DFT results

formula, symmetry, theory, shear modulus [GPa], Young's modulus [GPa]
hexagonal BaPd3Sn2, P6mm, r²SCAN, 27, 73
orthorhombic Ca2NiRhSn2, Pmc2_1, r²SCAN, 25, 66
wurtzite-stannite Ag2HgSnSe4, -, r²SCAN+rVV10, 11, 30
tetragonal Cu5S4, I-42m, r²SCAN+rVV10, 29, 80
hexagonal Ni2BiTe, P-6m2, r²SCAN+rVV10, 44, 116
trigonal Ta4CN, P-3m1, r²SCAN, 136, 351
Li5BiS4, P2/m, r²SCAN+D4, 28, 69
monoclinic SrCa3Sn4O12, Pm, r²SCAN+rVV10, 88, 226
monoclinic Bi2MgMnO6, P2_1/c, r²SCAN+U, 72, 177
A15 Zr3Au, Pm-3n, r²SCAN+rVV10, 58, 151
hexagonal ScAuGe, P6_3mc, r²SCAN, 51, 132
La3AlTe6, Cmc21, r²SCAN+rVV10, 18, 47
trigonal Co2Al3, P-3m1, r²SCAN, 89, 217
Ti2MoPb, Fm-3m, r²SCAN, 43, 117
monoclinic Ag2CuFeO4, P2/m, r²SCAN+U, 40, 111
rhombohedral La3Pt4, R-3, r²SCAN+D4, 25, 69